Simulation summary

According to rev-vdW-DF2, NH3* on Mo(321) with C5H5 preadsorbed at 2.4 nm⁻² (surface cell area 1.67 nm²) (remark: the layer has a lower arrangement that the search missed) has a shortest bond from adsorbate N to surface Mo of 2.31 Å and a longest N-H bond length within the adsorbate of 1.03 Å.